Calculated properties

all-amorphous Al2O3-on-SiO2 stack, O atom (bonded to 2 Si at 1.73 to 1.77 Å and 1 Al at 1.81 Å; 3.3 Å from the defect's centre; 1.4 Å into the amorphous SiO2 from the interface) at an O vacancy with added H (charge +3; 0.6 Å into the amorphous Al2O3 from the interface) in a stack by r2SCAN ΔSCF on HSE06 geometries (remark: atoms' shifts narrowly missed their lab check; one small model of the interface; includes a wider rearrangement of the stack; atoms move off their sites; the passivant doesn't stay bonded at the defect; includes this model's interface dipole) -> O 1s core-level shift with respect to the mean binding energy in the interior of a-Al2O3 without the defect 4.11 eV
NbOI2-type monolayer NbOI2, strain of +4% along the halogen-bridged axis, metal-oxygen chain lattice constant held, relaxed from polar initial positions by DFT-r2SCAN (remark: not checked against measurements) -> 2D stress along the M–O chain axis (+ = tension) 0.21 N/m, 2D stress parallel to the halogen-bridged axis (+ = tension) 2.47 N/m